Computed values

r2SCAN+rVV10 gives rhombohedral La₄C₂Se [R-3m, No. 166] an unscreened intraband plasma energy of 2.61 eV, a lowest of the three principal unscreened plasma energies of 1.56 eV, a lowest plasmon excitation energy of 10.87 eV, a solar absorptance of an opaque sample of 61 %, a daylight transmission at 10 nm thickness of 34 % and a width of the energy range where the principal components of Re ε differ in sign of 0.00 eV.
r²SCAN gives LaIrCuSi2 [I-4m2] an optical absorption per unit volume of a small spherical particle in water between 400 and 700 nm of 19 μm²/μm³ and an optical absorption per unit volume of a small spherical particle in water between 700 and 1350 nm of 7.7 μm²/μm³.
r2SCAN+rVV10 gives orthorhombic MgBi₂ [Cmcm, No. 63] an Im ε_inter at ħω = 3 eV of 14 and an Im ε_inter at ħω = 5 eV of 5.2.
r2SCAN shifted to the HSE06 gap predicts that Li2BeGeSe4 [I-4] has a direct absorption edge (α = 1 μm⁻¹) of 3.28 eV, a computed blueshift of the absorption onset from the bandgap of 0.42 eV, a direct absorption edge (α = 10 μm⁻¹) of 3.42 eV, an α_dir(589 nm) of 0.00 per μm and an ideal solar cell efficiency η (thickness L = 0.5 μm, direct absorption) of 2.0 %.
r²SCAN predicts that rhombohedral AcAmN₂ [R-3m, No. 166] has a N_6d(EF) of Ac in states/(eV·Ac atom) of 0.25, a N_5f(EF) of Ac in states/(eV·Ac atom) of 0.051, a N_6d(EF) of Am in states/(eV·Am atom) of 0.14, a N_5f(EF) of Am in states/(eV·Am atom) of 1.36 and a N_2p(EF) of N in states/(eV·N atom) of 0.15.
r2SCAN shifted to the HSE06 gap gives orthorhombic Fr₂TlF₃ [Cmcm, No. 63] an index of refraction for a-polarized light (589 nm) of 1.76, a refractive index n along [010] at λ = 589 nm of 1.80 and a refractive index nc at 589 nm of 1.82.
r2SCAN+rVV10 predicts that AgMg2GaSe4 [I-42m] has a B/G of 3.23, a longitudinal speed of sound of 4.18 km/s, a vt of 1.95 km/s, an average acoustic velocity of 2.20 km/s, a Debye temperature (ΘD) of 223 K and a minimum lattice thermal conductivity of 0.52 W/m·K.
r2SCAN+rVV10 predicts that monoclinic PbMgSn₂Br₈ [P2/m, No. 10] has a Br 4p electron count per atom (filled states) of 5.5 and a centre of gravity of the occupied Br 4p states with respect to the top of the valence band of -2.38 eV.
r2SCAN+rVV10 predicts that FeMo2Te4 [P1] has a N_3d(EF) of Fe in states/(eV·Fe atom) of 0.19, a N_4d(EF) of Mo in states/(eV·Mo atom) of 0.15, a N_5s(EF) of Te in states/(eV·Te atom) of 0.004 and a N_5p(EF) of Te in states/(eV·Te atom) of 0.13.
r²SCAN gives tetragonal Cm₂GeMoO₈ [I-4, No. 82] a Ge 4p electron count per atom (filled states) of 1.0, a centre of gravity of the occupied Ge 4p states with respect to the top of the valence band of -3.76 eV, a Mo 4d electron count per atom (filled states) of 3.4, a centre of gravity of the occupied Mo 4d states with respect to the top of the valence band of -5.33 eV, an O 2p electron count per atom (filled states) of 4.8 and a centre of gravity of the occupied O 2p states with respect to the top of the valence band of -2.88 eV.
r2SCAN+U+rVV10 shifted to the HSE06 gap gives orthorhombic chromium(V) fluoride (CrF₅) [P2₁2₁2₁, No. 19] a direct absorption edge (α = 1 μm⁻¹) of 3.17 eV, a computed blueshift of the absorption onset from the bandgap of 0.02 eV, a direct absorption edge (α = 10 μm⁻¹) of 5.00 eV, an α_dir(589 nm) of 0.00 per μm and an ideal solar cell efficiency η (thickness L = 0.5 μm, direct absorption) of 2.0 %.
r2SCAN+rVV10 gives monoclinic HgAt₃ [C2, No. 5] a formation energy of -0.15 eV per atom.
r2SCAN shifted to the HSE06 gap gives Ba2PdH6 [Cmce] an index of refraction for a-polarized light (589 nm) of 2.26, a refractive index n along [010] at λ = 589 nm of 2.89 and a refractive index nc at 589 nm of 2.89.
r²SCAN predicts that farringtonite tribasic magnesium phosphate [P2₁/c, No. 14] has an elastic constant C44 of 52.1 GPa, an elastic constant C55 of 38.1 GPa, an elastic constant C66 of 42.7 GPa, an elastic constant C15 of -3.6 GPa, an elastic constant C25 of -0.9 GPa and an elastic constant C35 of -16.6 GPa.
r²SCAN gives orthorhombic La₂ZnGe₆ [Cmce, No. 64] a mean atomic volume of 21.9 Å³ per atom.
r2SCAN+rVV10 shifted to the HSE06 gap gives C6H12CuN2O4 [P21/c] a direct absorption edge (α = 1 μm⁻¹) of 4.15 eV, a computed blueshift of the absorption onset from the bandgap of 0.03 eV, a direct absorption edge (α = 10 μm⁻¹) of 5.50 eV, an α_dir(589 nm) of 0.00 per μm and an ideal solar cell efficiency η (thickness L = 0.5 μm, direct absorption) of 0.0 %.
r2SCAN+rVV10 predicts that rhombohedral Y₈AsTe₄S₃ [R-3m, No. 166] has an unscreened intraband plasma energy of 2.84 eV, a lowest of the three principal unscreened plasma energies of 1.69 eV, a lowest plasmon excitation energy of 16.60 eV, a solar absorptance of an opaque sample of 52 %, a daylight transmission at 10 nm thickness of 45 % and a width of the energy range where the principal components of Re ε differ in sign of 0.76 eV.
r2SCAN+rVV10 gives C12H16Cl2CuN4O4 [P21/c] a depth of the other spin channel's band edge below the valence band maximum of 0.31 eV and an opposite-spin conduction band edge above the CBM of 0.48 eV.
r2SCAN shifted to the HSE06 gap predicts that rhombohedral silver aluminum diselenide (AgAlSe₂) [R-3m, No. 166] has a computed blueshift of the absorption onset from the bandgap of 0.42 eV, a direct absorption edge (α = 10 μm⁻¹) of 3.30 eV, an α_dir(589 nm) of 0.00 per μm and an ideal solar cell efficiency η (thickness L = 0.5 μm, direct absorption) of 13.0 %.
r2SCAN+rVV10 predicts that triclinic C₂₄H₄₂As₂Cl₂Pt [P-1, No. 2] has an elastic constant C11 of 18.8 GPa, an elastic constant C12 of 9.7 GPa, an elastic constant C13 of 11.2 GPa, an elastic constant C22 of 17.8 GPa, an elastic constant C23 of 7.9 GPa and an elastic constant C33 of 16.2 GPa.
r²SCAN predicts that Y5Ir2Ag [I4/mcm] has a color coordinate L* of 79, a CIELAB a* of 2, a b* of 3 and a colour coordinate C* (CIELAB) of 4.
r²SCAN predicts that monoclinic PdTeSe₂ [P2/c, No. 13] has a ρλ along the worst axis of 22.0 ×10⁻¹⁶ Ω m².
r²SCAN predicts that Sr2InSn2 [P4/mnc] has an In 5s electron count per atom (filled states) of 1.4, an In 5s-band center vs. EF (occupied states) of -5.39 eV, an In 5p electron count per atom (filled states) of 2.3, an In 5p-band center vs. EF (occupied states) of -2.48 eV, a Sn 5s electron count per atom (filled states) of 1.6 and a Sn 5s-band center vs. EF (occupied states) of -7.26 eV.
r²SCAN predicts that Sc2Ru2Ga [P4/mbm] has a minimum ruthenium–gallium bond distance d_min of 2.53 Å and a minimum scandium–ruthenium bond distance d_min of 2.64 Å.